1. TiRuRhZn in P4mm: PBEsol lowest optical phonon at the zone centre (negative if imaginary) 142.5 cm⁻¹
2. MnFe8Si15 in #107: r2SCAN density of states within about 0.4 eV of the Fermi level 0.277 states/eV per atom, spin polarisation near the Fermi level 22.64 %, largest spin moment on one atom 3.575 μB
3. (100) NiPt2Ti3Si3 surface in #44, 8.1-Å-thick slab: HISS (remark: doubtful: it includes the strain energy of another functional's geometry) surface energy 2.50 J/m²
4. In4Pd5Pt4 in #2: r2SCAN+rVV10 density of states within about 0.4 eV of the Fermi level 0.398 states/eV per atom
5. Cu2Ni5Ru in #71: r2SCAN net magnetic moment 0.59 μB per atom
6. δ-Ni2Al3 in #164: BEEF-vdW density of states within about 0.4 eV of the Fermi level 0.299 states/eV per atom
7. ZnIr3 in #44: MGGAC theoretical band gap 0.00 eV
8. Ga5Zn2Ti5 in #12, neutral titanium monovacancy (VTi) (next to 6 Ga, 2 Ti and 4 Zn), 36-atom cell, μ_i = μ_i(pure element): r2SCAN formation energy 2.19 eV
9. vanadium diselenide, arsenic on the selenium site (As_{Se}) in a sheet, 1/24 substitution: PBEsol (remark: doubtful: the moment doesn't fit the electron count, so bands are partly filled on this k-mesh) net spin moment of the cell 10.57 μB, largest spin moment on one atom 0.832 μB
10. Ti2HfTe4Se2 in #15: rev-vdW-DF2 formation energy -0.89 eV per atom
11. ReOCl4 in #79, neutral oxygen monovacancy (VO), 30-atom cell, μ_i = μ_i(pure element): r2SCAN (remark: doubtful: it includes the strain energy of another functional's geometry) formation energy 2.63 eV
12. Hf3Se in #82: AM05 density of states within about 0.4 eV of the Fermi level 0.661 states/eV per atom